formula & system & method & remark & initial-state Zn 1s core-level binding energy shift relative to the Zn average in the defect-free film [eV] & initial-state Zn 1s core-level shift (CLS) from the same atom's binding energy in the pristine structure [eV] \\
\hline
amorphous InGaZnO$_{4}$ with a low mass density of 5.24 g cm⁻³ & Zn atom (bonded to 4 O; 3.20 Å from the defect) at interstitial H (charge +1; as a hydroxyl; nearest metals Ga at 2.4 Å, In at 2.6 Å, Zn at 3.2 Å, Zn at 3.4 Å and Ga at 3.8 Å) & r²SCAN & not checked against measurements; a learned potential made the glass; the structure isn't a minimum in HSE06; without the cell's charged background, about 0.2 eV higher per unit of positive charge; with the core hole its sign may differ & 0.17 & 0.13 \\